First-principles data

Compound & Space group & Case & Method & Remark & Result \\
\hline
(101) face of α-cristobalite (SiO2) bearing 4.9 single silanols (≡Si–OH) per square nanometre & - & reaction La-O-H* + AlMe3 → La-O-AlMe2* + CH4 (next cycle's ligand exchange; following O-H* + LaCp3 → O-La(C5H5)2* + CpH and then O-La(C5H5)2* + H2O → O-La(C5H5)(OH)* + CpH and then O-La(C5H5)(OH)* + H2O → O-La(OH)2* + CpH; the grafted La is bonded to two O and two OH of the surface), simulation box cross-sectional area: 1.63 nm2 & RPBE//r²SCAN+rVV10 & not checked against measurements; the starting surface has a lower form & adsorption energy prior to reaction (negative values indicate binding) -0.70 eV; energy of the separated products relative to the separated reactants -1.31 eV; ΔE_rxn (separated reactants → separated products, best site found) -1.40 eV; energy change on going from infinitely separated reactants to surface-bound products, before any desorb -1.26 eV; energy required to desorb the gaseous product -0.05 eV \\
zinc blende GaSb & - & Sr-for-Ga substitution, dopant-favourable growth limit, (Δμ_Sr, Δμ_Ga) = (-2.25, -0.32) eV with respect to the elements & r²SCAN+rVV10 with HSE06 band edges & an unsure finite-size correction; not converged with the cell's size; not checked against measurements & ΔEf(q = +1) with the Fermi energy at the VBM 2.65 eV; ΔEf(q = 0) with the Fermi energy at the VBM 2.78 eV; ΔEf(q = -1) with the Fermi energy at the VBM 3.00 eV; defect formation enthalpy with the Fermi energy at midgap 2.56 eV \\
C & Fd-3m & interstitial C, net spin 1 μB at charge +1 and 0 μB at charge 0 & DD-r²SCAN & the spin is unsure; may be a broken-symmetry spin state & (0/+) charge transition level above the VBM 1.05 eV; (0/+) charge transition level below the CBM 4.54 eV \\
Cl on O's site in amorphous In-Zn oxide (In:Zn = 1:5) & - & at an O site originally bonded to In at 2.04 Å, In at 2.08 Å, In at 2.13 Å, Fermi level at the conduction band minimum, against ½Cl2 and ½O2 & r2SCAN & a learned potential made the glass; not checked against measurements; one site in one model & formation energy in charge state +1 0.70 eV \\
Si–Si bond cleavage in the silicon cluster model SiH(SiH3)2-SiH3 by HF and acetic acid in aqueous solution & - & with 3 extra water molecules treated explicitly, 1 mol L⁻¹ preassembled etchant, via an associative pathway & ωB97M-V/SMD//B3LYP-D4 & this method missed its lab check & electronic energy of the reactant complex relative to the isolated reactants -23.3 kJ/mol \\
ZrB2 & P6/mmm & vacancy-mediated migration of Ag, substituting for Zr, as a complex with a vacant Zr site & PBEsol on r²SCAN geometries & not checked against measurements; activation energies built on it missed their lab check & activation energy for migration within the (001) plane 4.82 eV; upper-bound activation energy for migration in three dimensions 8.49 eV; highest saddle-point energy for solute jumps, relative to the most stable solute–vacancy pair 0.77 eV \\
initially bare Si(111), with adatoms and rest atoms (2×2), after adsorbing 1.3 Cl per nm² & - & removal of one surface atom as SiCl2(g), 1.53 nm² cell & rev-vdW-DF2//r²SCAN+rVV10 & not checked against measurements; an upper bound & ΔE_removal at the most favorable site found, with any ligands drawn from the surface 4.09 eV \\
amorphous In-Ga-O with In:Ga = 3:1 & - & O atom (bonded to 4 In; 2.40 Å from the defect) at an O vacancy holding two H (charge 0; as two H on metals; the missing O was bonded to 3 In and 1 Ga; nearest metals In at 2.1 Å, Ga at 2.2 Å, In at 2.3 Å, In at 2.4 Å and In at 3.3 Å) & r2SCAN & not checked against measurements; a learned potential made the glass; with the core hole its sign may differ & initial-state O 1s core-level binding energy shift relative to the O average in the defect-free film -0.55 eV; O 1s BE shift (initial state only, same atom, defective minus pristine) -0.21 eV \\
perovskite CaTiO3 with 1 Ca replaced by Pb in a supercell of 8 formula units & - & zero stress, Pm, pseudocubic a ≤ b ≤ c & LDA & not checked against measurements & lattice parameter a 3.777 angstrom; cell parameter along the b axis 3.785 angstrom; c 3.794 angstrom; V_cell/Z 54.23 Å3 \\
complex of CoCl with SiCl4 produced in the gas-phase abstraction reaction between CoCl2 and SiCl3 & - & triplet state & r²SCAN-D4//ωB97X-D3(BJ) & not checked against measurements & relative enthalpy at 298 K (vs. separated reactants) -138.8 kJ/mol \\
alpha-GaN & - & Pt-for-Ga substitution, charge -1, spin 1, about C3v symmetry, nucleus: Ga with 4 N at 1.90 to 1.96 Å, 3.42 Å from the atom with the most spin, mean of 3 alike & DD-PBE0 on HSE06 geometries & - & ⁶⁹Ga nuclear quadrupole coupling eQV_zz/h -12.4 MHz; net spin within the atom's Voronoi cell 0.002 electrons \\
α-Al2O3 & - & Se-for-O substitution, charge +1, spin 1/2, about C2 symmetry, nucleus: Al with 5 O at 1.75 to 2.11 Å and 1 Se at 2.18 Å, 2.18 Å from the atom with the most spin, mean of 2 alike & HSE06 & this charge is never the stable one; the isotropic part lacks core polarization & a_iso(²⁷Al) -16.2 MHz; ²⁷Al dipolar hyperfine coupling b (A∥ = a_iso + 2b) 0.16 MHz \\